compound	symmetry	functional	remark	mixing energy relative to Sr3Ga2P4 and Ca3Ga2P4 in the C2/c structure [meV atom⁻¹]
monoclinic SrCa5Ga4P8	No. 5	LDA	doubtful: it includes the strain energy of another functional's geometry	15.96